Compound & Space group & System & Method & Remark & Result \\
\hline
breakdown of Ti(CH$_3$)Cl already adsorbed on N/Ti-terminated TiN(100) into TiCl* and CH$_3$* & - & - & r2SCAN+rVV10//rev-vdW-DF2 & the same calculation in rev-vdW-DF2 missed its lab check & activation barrier from the adsorbed reactant 1.65 eV \\
an O vacancy near the interface of amorphous Al2O3 on bixbyite In2O3(001) & - & 7.3 Å into the bixbyite In2O3 from interface 1, total charge +1, reaction: H in the O vacancy → the vacancy + H on a nearby anion & HISS & one path at one site in one model; not checked against measurements & forward barrier 1.95 eV; reverse barrier 0.80 eV; reaction energy (final less initial state) 1.15 eV \\
SiH$_3$OC(CH$_3$)(CHC(CH$_3$)(O))(ads) → acac(ads) + SiH$_3$(ads) on NiSi(111) (Ni/Si-terminated) & - & acac: acetylacetonate & harmonic transition-state theory on rev-vdW-DF2 & this method missed its lab check on barriers & log10 of the backward rate constant in s⁻¹ (300 °C, per site at unit coverages) 2.2; log10 of the reaction probability per collision from the gas (300 °C) 0.0 \\
melt-quenched amorphous InGaZnO$_4$ (quench rate 3 K/ps) & - & In atom (neighbours O at 2.08, 2.10, 2.14, 2.22, 2.37 and 2.48 Å; nearest metal Zn at 3.13 Å; 4.07 Å from the defect) at an O vacancy (charge +1; the missing O was bonded to 2 In, 1 Ga and 1 Zn; nearest metals Ga at 1.6 Å, Zn at 2.0 Å, In at 2.1 Å, In at 2.5 Å and Zn at 3.3 Å) & HSE06 on r2SCAN geometries & not checked against measurements; a learned potential made the glass; this method's Ga and In couplings were 30 to 70% too small in two measured radicals; the isotropic part lacks core polarization; this form is never the stable one in HSE06 & isotropic ¹¹⁵In hyperfine coupling -44.2 MHz; principal ¹¹⁵In hyperfine value (smallest in size) -43.7 MHz; principal ¹¹⁵In hyperfine value (middle in size) -44.0 MHz; principal ¹¹⁵In hyperfine value (largest in size) -44.9 MHz \\
clean molybdenum (110) surface & - & reaction Mo(CO)6 → Mo(CO)5* + CO* at a full inhibitor layer of butanoic acid (bound by nPrCOOH → C4H7O* + O* + ½ H2; 3.9 per nm²), less one molecule per cell,, A = 1.54 nm² per cell & r2SCAN+rVV10 & not checked against measurements & reaction energy (from the separated reactants to the adsorbed products) -1.44 eV \\
hexagonal gallium mononitride & - & N$_{i}$–B$_{Ga}$ pair, charge +2, spin 1/2, about Cs symmetry, nucleus: Ga with 4 N at 1.91 to 1.94 Å, 4.05 Å from the atom with the most spin & PBEsol on HSE06 geometries & the isotropic part lacks core polarization & isotropic ⁶⁹Ga hyperfine coupling a 24.7 MHz; axial ⁶⁹Ga hyperfine coupling b (A∥ = a + 2b) 2.43 MHz \\
H impurity at the Mo(110)/bcc-Ta(110) coincidence-site-lattice interface & - & 1 solute per 0.63 nm², 9:8 surface unit cell match, twist angle 19.5°, Ta strain 1.1% and 1.1% & r2SCAN meta-GGA & not checked against measurements; an idealized interface, with no sites tried inside the Ta; an atom of the conductor has entered the other material & segregation energy from an interstitial site in bulk Mo (negative if bound) (most stable site) -0.72 eV \\
NH$_2$* on Ru(0001) & - & in-plane cell area 1.02 nm² & optB88-vdW//rev-vdW-DF2 & the surface itself rearranges; at best metastable in rev-vdW-DF2; lies above a mixture of thinner and denser layers in rev-vdW-DF2 & mean formation energy per adsorbate (14.7 per nm², against NH3(g) and H2(g)) 0.19 eV \\
polar o-phase (Pca21) Hf$_{0.5}$Zr$_{0.5}$O$_2$ (100) film with 6 layers of metal ions and vacuum on both sides & - & polar axis c, Hf and Zr in alternate planes, 1×2 cell, bare, doped with 2 Gd for Hf and 1 O vacancy per 51 Å² cell, dopants in the outermost cation layer at the face with the lower vacuum level before doping & PBEsol on r2SCAN+rVV10 geometries & not checked against measurements; the doped film is only metastable & solution energy (taking up bixbyite Gd2O3 and giving off monoclinic HfO2) 0.016 eV per Gd; change on doping in the vacuum-level step (face with the higher vacuum level before doping minus face with the lower vacuum level before doping) 1.26 eV \\
a regular Si-Si bond near the interface of SiO2 on Si(001) & - & 0.2 Å into the amorphous SiO2 from interface 2, total charge 0, reaction: Si-Si + H2 → Si-H + H-Si & RPBE & one path at one site in one model; a route with other bond changes is lower; not checked against measurements & forward barrier 2.29 eV; reverse barrier 1.93 eV \\
amorphous SiO2 with 4.1 OH per nm² & - & tetrakis(dimethylamido)titanium adsorbed on a full inhibitor layer of acetic acid (bound by AcOH + OH* → C2H3O2* + H2O; 3.4 per nm²), 1.45 nm² cell & rev-vdW-DF2//r2SCAN+rVV10 & not checked against measurements; one patch of a glass that a learned potential made; the slab has a lower form & molecular adsorption energy (negative if bound) -0.62 eV \\
gaseous Zn(acnac)2 & - & acnac: 4-methylamino-3-penten-2-onato & PBE0-D3(BJ) & - & dipole moment 3.05 D; HOMO energy -5.79 eV; calculated HOMO-LUMO gap 5.03 eV; zero-point energy 805.1 kJ/mol; standard entropy at 298 K 620 J/(mol K); harmonic wavenumber of the strongest infrared band 1573 cm-1 \\
copper (Cu) & Fm-3m & Al-H pair (Al on Cu's site and interstitial H), separated by 4.00 Å, 1 host atom adjacent to both, 6 Cu around H, 108-site supercell & RPBE on rescaled r2SCAN geometries & not checked against measurements & binding energy (positive if they attract) 0.006 eV \\
gas-phase dissociation SeH(SMe) → SeH + SMe & - & - & PBE0-D3(BJ)//ωB97X-D3(BJ) & not checked against measurements & bond dissociation energy at 0 K 2.36 eV \\
complexation equilibrium [Ba(H$_2$O)$_9$]²⁺ + C$_6$H$_4$O$_2$²⁻ ⇌ [Ba(C$_6$H$_4$O$_2$)(H$_2$O)$_8$] + H$_2$O in water & - & ligand, in any protonation state: catecholate & ωB97M-V/SMD//B3LYP-D4 with no outer waters & this method missed its lab check; the method's mean absolute error on like measurements is 8.1 log units & log10 of the binding constant at 25 °C 11.6; standard Gibbs energy of reaction at 25 °C -66.2 kJ/mol \\
polar o-phase (Pca21) HfO$_2$ (001) film with 6 layers of metal ions and vacuum on both sides & - & [001] polar axis, two-sided HF adsorption, 1 per side per 26 Å² cell, sides defined by the as-cut polarization & r2SCAN on r2SCAN+rVV10 geometries & not checked against measurements & energy of the crystal that it was cut from relative to the bulk monoclinic (P21/c) phase 61.7 meV per cation \\
S at the Σ9 (221)[1-10] symmetric tilt grain boundary in fcc Rh & - & interstitial, 4.62 solute atoms per nm² & r2SCAN meta-GGA & - & shortest S-Rh distance 2.26 Å; shortest S-S distance 2.69 Å; Bader charge of the S solute -0.29 e; expansion normal to the boundary, relative to the clean one 0.42 Å \\
amorphous Ga$_2$O$_3$ (a-Ga$_2$O$_3$) & - & O atom (bonded to 3 Ga; 2.64 Å from the defect) at an O vacancy holding one H (charge +1; as H on metal; the missing O was bonded to 3 Ga; nearest metals Ga at 1.8 Å, Ga at 2.0 Å, Ga at 2.9 Å, Ga at 3.0 Å and Ga at 3.4 Å) & HSE06 on r2SCAN geometries & such values missed their lab check; a learned potential made the glass & quadrupole coupling C_Q of ¹⁷O 5.03 MHz \\
homogeneous gas reaction WCl$_5$ + CH$_3$ → WCl$_4$ + CH$_3$Cl (abstraction route) & - & - & transition-state theory with Eckart tunneling on r2SCAN-D4//ωB97X-D3(BJ) & not checked against measurements; strong spin-orbit coupling is left out & log10 of the rate constant in cm³ molecule⁻¹ s⁻¹ (100 °C, high-pressure limit) -11.5; log10 of the rate constant in cm³ molecule⁻¹ s⁻¹ (200 °C, high-pressure limit) -11.6; log10 of the rate constant in cm³ molecule⁻¹ s⁻¹ (300 °C, high-pressure limit) -11.6; log10 of the rate constant in cm³ molecule⁻¹ s⁻¹ (400 °C, high-pressure limit) -11.6 \\
Si(100)-(2×1):H with one H per dimer atom & - & reaction Si-H* + HfCpCl3 → Si-HfCl3* + CpH (HfCpCl3 = trichloro(cyclopentadienyl)hafnium), lateral cell area 1.18 nm², under 10 Pa of gas & transition-state theory on HSE06-D3(BJ)//r2SCAN+rVV10 & r2SCAN+rVV10 missed its lab check on sticking probabilities; the saddle may be that of another motion; with estimated vibrations & log10 of the rate constant of the reaction from the adsorbed state in s⁻¹ (250 °C) -7.3 \\
reaction CH$_3$CH(CH$_3$)NCH* + O* → CH$_3$CH(CH$_3$)NC* + OH* on the Ni(111) surface & - & - & RPBE//rev-vdW-DF2 & - & activation barrier from the separately adsorbed reactants 1.30 eV \\
amorphous Ta$_2$O$_5$ with 4.7 OH per 100 Å² of surface & - & reaction [C2H5O]* + Hf(NMe2)4 → NMe2* + [C2H5O]Hf(NMe2)3 (Hf(NMe2)4 = tetrakis(dimethylamido)hafnium) at a full inhibitor layer of ethanol (bound by EtOH + OH* → C2H5O* + H2O; 4.7 per nm²), lateral cell area 1.27 nm², under 10 Pa of gas & transition-state theory on rev-vdW-DF2//r2SCAN+rVV10 & not checked against measurements; from a constrained structure, not a true saddle; in the adsorbed product the ligand only bridges to the surface; one patch of a glass that a learned potential made; the products lie above the transition state; the slab has a lower form; with estimated vibrations & log10 of the reverse rate constant in s⁻¹ (250 °C) 4.5 \\
aqueous-phase peracetic acid oxidation of the Ge-Sn bond in a GeF$_3$-SnH$_3$ cluster representing GeSn & - & stepwise oxidation mechanism, 3 additional explicit waters, etchant concentration 1 mol/L & ωB97M-V/C-PCM//B3LYP-D4 & this method missed its lab check & Gibbs energy of the fourth transition state relative to the separated reactants (Sn-O forms and Sn-O breaks, 25 °C) 9.8 kJ/mol; Gibbs energy of the fourth intermediate relative to the separated reactants (with the bond broken and nothing in its place, 25 °C) 9.2 kJ/mol; Gibbs energy of the fifth transition state relative to the separated reactants (Ge-O forms and O-O breaks, 25 °C) 69.1 kJ/mol; Gibbs energy of the product complex relative to the separated reactants (25 °C) -369.4 kJ/mol \\
polar o-phase (Pca21) ZrO$_2$ (101) film with 8 layers of metal ions and vacuum on both sides & - & polarization along c, per 37 Å² cell: 2 H$_2$O on each side, 1 H⁺ removed from the positive side and added to the negative side & r2SCAN+rVV10 & not checked against measurements & spacing between cation layers 1 and 2 (counted from the polarization's positive face) 1.730 Å; spacing between cation layers 2 and 3 (counted from the polarization's positive face) 1.885 Å; spacing between cation layers 3 and 4 (counted from the polarization's positive face) 1.802 Å; spacing between cation layers 4 and 5 (counted from the polarization's positive face) 1.843 Å; spacing between cation layers 5 and 6 (counted from the polarization's positive face) 1.820 Å; spacing between cation layers 6 and 7 (counted from the polarization's positive face) 1.841 Å \\